Formula, Symmetry, System, Functional, Remark, Result
LiF, Fm-3m, [111] tensile deformation with full transverse and shear relaxation, r2SCAN, -, lateral strain in the [1-10] direction at 1% elongation -0.2 %; lateral strain in the [1-10] direction at 2.5% elongation -0.4 %; lateral strain in the [1-10] direction at 5% elongation -0.7 %; lateral strain in the [1-10] direction at 7.5% elongation -0.9 %; lateral strain in the [1-10] direction at 10% elongation -1.0 %; lateral strain in the [1-10] direction at 12.5% elongation -1.0 %
W, Im-3m, "ordered alloy with hafnium at a site fraction x = 1/16 on the tungsten sublattice, charge-neutral W15Hf cell with Pm-3m symmetry, uniaxial tensile loading along [100], all other stress components relaxed to zero", r2SCAN, -, lateral strain in the [010] direction at 1% elongation -0.3 %; lateral strain in the [010] direction at 2.5% elongation -0.6 %; lateral strain in the [010] direction at 5% elongation -1.3 %; lateral strain in the [010] direction at 7.5% elongation -2.0 %; lateral strain in the [010] direction at 10% elongation -2.7 %; lateral strain in the [010] direction at 12.5% elongation -3.4 %
RuAl, Pm-3m, "in tension along [210], other stresses relaxed", r2SCAN, -, lateral strain in the [001] direction at 1% elongation -0.4 %; lateral strain in the [001] direction at 2.5% elongation -0.9 %; lateral strain in the [001] direction at 5% elongation -1.6 %; lateral strain in the [001] direction at 7.5% elongation -2.3 %; lateral strain in the [001] direction at 10% elongation -2.8 %; lateral strain in the [001] direction at 12.5% elongation -3.3 %
Cu, Fm-3m, "ordered alloy with selenium at a site fraction x = 1/16 on the copper sublattice, neutral Im-3m Cu15Se cell, [110] uniaxial tensile loading, all other stresses relaxed to zero", r2SCAN, -, transverse strain ε_⊥ orthogonal to [001] and the load under an applied tensile strain of 1% 0.1 %; transverse strain ε_⊥ orthogonal to [001] and the load under an applied tensile strain of 2.5% 0.3 %; transverse strain ε_⊥ orthogonal to [001] and the load under an applied tensile strain of 5% 0.8 %; transverse strain ε_⊥ orthogonal to [001] and the load under an applied tensile strain of 6.2% 1.1 %; transverse strain ε_⊥ orthogonal to [001] and the load under an applied tensile strain of 7.5% 1.4 %; transverse strain ε_⊥ orthogonal to [001] and the load under an applied tensile strain of 8.2% 1.6 %
ZrC, Fm-3m, [110] tensile deformation with full transverse and shear relaxation, r2SCAN, past the first instability in r2SCAN, transverse strain ε_⊥ orthogonal to [001] and the load under an applied tensile strain of 30% -3.0 %; transverse strain ε_⊥ orthogonal to [001] and the load under an applied tensile strain of 32.5% -3.3 %; transverse strain ε_⊥ orthogonal to [001] and the load under an applied tensile strain of 35% -3.8 %; transverse strain ε_⊥ orthogonal to [001] and the load under an applied tensile strain of 37.5% -4.7 %
Ru, P63/mmc, "ordered alloy with magnesium at a site fraction x = 1/16 on the ruthenium sublattice, charge-neutral Ru15Mg cell with P-6m2 symmetry, under [0001] uniaxial tensile stress, remaining stresses zero", r2SCAN, "run without spin, though a magnetic state lies lower at the highest stress", transverse strain ε_⊥ orthogonal to [2-1-10] and the load under an applied tensile strain of 15% -2.8 %; transverse strain ε_⊥ orthogonal to [2-1-10] and the load under an applied tensile strain of 17.5% -3.2 %; transverse strain ε_⊥ orthogonal to [2-1-10] and the load under an applied tensile strain of 20% -3.6 %
ZnO, P63mc, "wurtzite phase, under uniaxial compressive stress in the [2-1-10] direction", r2SCAN, -, transverse strain ε_[0001] under an applied compressive strain of 12% 2.7 %
TiAl, P4/mmm, "L10 structure, under a constant hydrostatic tension of 2 GPa, in tension along [001], other stresses relaxed, stress and strain counted from the hydrostatic state", r2SCAN, past the first instability in r2SCAN, transverse strain ε_⊥ orthogonal to [100] and the load under an applied tensile strain of 5% -1.4 %; transverse strain ε_⊥ orthogonal to [100] and the load under an applied tensile strain of 7.5% -2.1 %; transverse strain ε_⊥ orthogonal to [100] and the load under an applied tensile strain of 10% -2.7 %; transverse strain ε_⊥ orthogonal to [100] and the load under an applied tensile strain of 12.5% -3.2 %; transverse strain ε_⊥ orthogonal to [100] and the load under an applied tensile strain of 15% -3.7 %; transverse strain ε_⊥ orthogonal to [100] and the load under an applied tensile strain of 17.5% -4.0 %
AlN, P63mc, "ordered alloy with tin at a site fraction x = 1/8 on the aluminum sublattice, wurtzite-derived Al7SnN8 supercell, neutral, Cm, under [0001] uniaxial tension, remaining stresses fully relaxed", r2SCAN, "the cell distorts with no load, and only one orientation of that was followed", transverse strain ε_⊥ orthogonal to [-12-10] and the load under an applied tensile strain of 1% -0.2 %; transverse strain ε_⊥ orthogonal to [-12-10] and the load under an applied tensile strain of 2.5% -0.6 %; transverse strain ε_⊥ orthogonal to [-12-10] and the load under an applied tensile strain of 5% -1.1 %; transverse strain ε_⊥ orthogonal to [-12-10] and the load under an applied tensile strain of 7.5% -1.5 %; transverse strain ε_⊥ orthogonal to [-12-10] and the load under an applied tensile strain of 10% -1.7 %; transverse strain ε_⊥ orthogonal to [-12-10] and the load under an applied tensile strain of 11.2% -1.8 %
Mo, Im-3m, "ordered alloy with Ge on 1 of 16 Mo sites, neutral Mo15Ge cell of symmetry Pm-3m, in tension along [100], other stresses relaxed", r2SCAN, -, lateral strain in the [010] direction at 1% elongation -0.3 %; lateral strain in the [010] direction at 2.5% elongation -0.7 %; lateral strain in the [010] direction at 5% elongation -1.4 %; lateral strain in the [010] direction at 7.5% elongation -2.1 %; lateral strain in the [010] direction at 10% elongation -2.8 %; lateral strain in the [010] direction at 12.5% elongation -3.6 %
CdSe, P63mc, "wurtzite structure, in tension along [10-10], other stresses relaxed", r2SCAN, -, lateral strain in the [-12-10] direction at 15% elongation -5.0 %; lateral strain in the [-12-10] direction at 17.5% elongation -5.4 %; lateral strain in the [-12-10] direction at 19.3% elongation -5.4 %; lateral strain in the [-12-10] direction at 20% elongation -5.4 %; lateral strain in the [-12-10] direction at 20.6% elongation -5.4 %; lateral strain in the [-12-10] direction at 21.2% elongation -5.2 %
Pd, Fm-3m, [100] tensile deformation with full transverse and shear relaxation, r2SCAN, "a lower, probably false magnetic state was set aside; past the first instability in r2SCAN", lateral strain in the [010] direction at 22.5% elongation -5.7 %; lateral strain in the [010] direction at 25% elongation -6.0 %; lateral strain in the [010] direction at 27.5% elongation -6.2 %; lateral strain in the [010] direction at 30% elongation -6.5 %; lateral strain in the [010] direction at 32.5% elongation -6.7 %; lateral strain in the [010] direction at 35% elongation -6.9 %
Ti2N, P42/mnm, "anti-rutile-type structure, in tension along [001], other stresses relaxed", r2SCAN, -, transverse strain ε_⊥ orthogonal to [100] and the load under an applied tensile strain of 15% -3.0 %; transverse strain ε_⊥ orthogonal to [100] and the load under an applied tensile strain of 17.5% -3.5 %; transverse strain ε_⊥ orthogonal to [100] and the load under an applied tensile strain of 20% -3.9 %; transverse strain ε_⊥ orthogonal to [100] and the load under an applied tensile strain of 22.5% -4.4 %; transverse strain ε_⊥ orthogonal to [100] and the load under an applied tensile strain of 25% -4.8 %; transverse strain ε_⊥ orthogonal to [100] and the load under an applied tensile strain of 27.5% -5.3 %